Computed values

## MnFe3Pt2Al6 (space group I4mm)
DFT-r2SCAN results
remark: doubtful: it relaxed to a cell whose proportions differ from the given one's by over 8%
average volume per atom: 13.2 Å^3/atom

## Sc4Sb2PS (space group Cmmm)
DFT-HSE06 results
mean density of states in a window of roughly ±0.4 eV centred on EF: 0.258 states/eV per atom
arithmetic mean of the Voigt and Reuss shear moduli: 52.10 GPa
E_VRH: 129.2 GPa
highest zone-center phonon frequency of the computed cell: 300.9 1/cm
enthalpy of mixing ΔH_mix from the Cmmm end members Sc4Sb3S and Sc4P3S: 86.61 meV per atom
isotropic Poisson ratio (VRH): 0.240

## Mg3Pt12Ge (space group P4/mmm), neutral Ge-on-Pt antisite (site 2 of 5), 32-atom cell, from the pure elements
r2SCAN+D3(BJ)-ATM results
energy of formation: 0.76 eV

## TaW2MoN4 (space group P-6m2)
PET-OMat-S (machine-learned potential) results
elastic stiffness constant C44: 231.3 GPa
isotropic Poisson ratio (VRH): 0.251
longitudinal wave speed cL in a polycrystal: 6.890 km s⁻¹
transverse elastic wave velocity in the polycrystal: 3.972 km s⁻¹
ΘD (elastic): 602.0 K

## Ni6AgS8 (space group R-3), S-site Cl (Cl_S) (next to 1 Ag and 3 Ni), on 1 of 16 sublattice sites
DFT-r2SCAN results
mean density of states in a window of roughly ±0.4 eV centred on EF: 0.560 states/eV per atom

## KLiO(001) surface (space group Cmce), 9.6-Å-thick slab
HLE16 results
ionization potential (IP): 4.62 eV

## BaIn3Bi2(001) surface (space group C2/m), 7.9-Å-thick slab
rev-vdW-DF2 results
surface energy: 0.41 J/m²

## NbNi3 (space group R-3m)
r2SCAN+rVV10 results
E_f: -0.24 eV per atom
experiment: NbNi3 (δ): formation enthalpy = -130 kJ/mol, or -0.33 eV/atom

## In3Ga5Se4S4 (space group P3m1)
r2SCAN+D3(BJ) results
unit-cell edge length a: 3.759 Å
c lattice constant: 32.38 Å

## Cd4HgS4Se (space group R3m), (11-20) surface, 4.2 Å film
DFT-r2SCAN results
calculated minimum vertical band gap: 2.172 eV

## Cu2HgSnSe2S2 (space group Fmm2)
B3PW91 results
calculated electronic band gap: 0.85 eV

## Ga3AlPN2As (space group Pm)
DFT-r2SCAN results
transverse elastic wave velocity in the polycrystal: 3.769 km s⁻¹
ΘD (elastic): 498.2 K

## TiCoGe (space group P31m)
SOGGA results
mean density of states in a window of roughly ±0.4 eV centred on EF: 0.780 states/eV per atom
spin polarization near EF: 2.36 %
largest single-site spin moment (m_max): 0.131 Bohr magnetons

## Sr2CuGa (space group R3m)
PET-MAD-S 1.6 (machine-learned potential) results
E_f: -0.30 eV per atom

## Ti8C4N (space group R-3m), Ti-site Mn (Mn_Ti) (4-fold site), on 1 of 16 sublattice sites
HSE03 results
net magnetic moment of the simulation cell (spin only): 3.209 Bohr magnetons
largest single-site spin moment (m_max): 2.953 Bohr magnetons

## HfRhCuZn(110) surface (space group F-43m), 8.7-Å-thick slab
r2SCAN+SOC results
calculated electronic band gap: 0.00 eV

## Sn2Te5(100) surface (space group C2/m), 11.7-Å-thick slab
SevenNet-l3i5 (machine-learned potential) results
surface energy: 0.13 J/m²

## α-PbO2-type GeO2, Ge-site B (B_Ge), on 1 of 8 sublattice sites
DFT-HSE06 results
remark: doubtful: it includes the strain energy of another functional's geometry
energy of substitution: 2.44 eV

## Mn3NiSe6 (space group R-3)
DFT-PBEsol results
average volume per atom: 17.6 Å^3/atom

## CaCuIn2 (space group Cmcm), Ca-site Sr (Sr_Ca), on 1 of 8 sublattice sites
r2SCAN+SOC results
mean density of states in a window of roughly ±0.4 eV centred on EF: 0.315 states/eV per atom

## Ca2Hf3O8(100) surface (space group C2/m), 10.5-Å-thick slab
DFT-HSE06 results
calculated electronic band gap: 4.48 eV

## Zr2AlSi2(100) surface (space group Immm), 5.8-Å-thick slab
BEEF-vdW results
remark: doubtful: it includes the strain energy of another functional's geometry
surface energy: 1.93 J/m²

## modified-fluorite RuO2, Ru-site Pt (Pt_Ru), on 1 of 8 sublattice sites
PET-MAD-S 1.6 (machine-learned potential) results
energy of substitution: 1.73 eV

## TaNbC2 (space group R3m)
SCAN results
mean density of states in a window of roughly ±0.4 eV centred on EF: 0.121 states/eV per atom

## ScAlGe (space group P4/nmm)
PET-MAD-S 1.6 (machine-learned potential) results
elastic stiffness constant C11: 149.2 GPa
elastic stiffness constant C12: 80.08 GPa
elastic stiffness constant C13: 31.27 GPa
elastic stiffness constant C33: 165.2 GPa
elastic stiffness constant C44: -7.68 GPa

## Cs2ReFBr5(100) surface (space group I4mm), 3.7-Å-thick slab
SevenNet-l3i5 (machine-learned potential) results
remark: not the ground state
surface energy: 0.06 J/m²

## Ba2TlNbO6 (space group R-3), neutral O vacancy (V_O), pure-element reservoirs, 30-atom supercell
DFT-r2SCAN results
energy of formation: 2.39 eV

## GaAlB2N4 (space group P3m1)
DFT-r2SCAN results
unit-cell edge length a: 2.861 Å
c lattice constant: 18.92 Å

## YPtPdIn (space group F-43m)
PET-MAD-S 1.6 (machine-learned potential) results
bulk elastic modulus: 109 GPa

## GaAl5P2As4 (space group P3m1), neutral Ga-on-Al antisite defect (Ga_Al) (site 5 of 5), pure-element reservoirs, 48-atom supercell
WC results
remark: doubtful: it includes the strain energy of another functional's geometry
energy of formation: 0.42 eV

## BaMgTe2O7 (space group Ama2), Ba-site La (La_Ba), on 1 of 4 sublattice sites
DFT-r2SCAN results
remark: doubtful: a missing or small moment may come from starting with too little spin, or none
energy of substitution: -0.58 eV

## MgCu2SiSe4 (space group Pmn21), Cu-site Au (Au_Cu), on 1 of 8 sublattice sites
vdW-DF3-opt1 results
remark: doubtful: it includes the strain energy of another functional's geometry
energy of substitution: 0.65 eV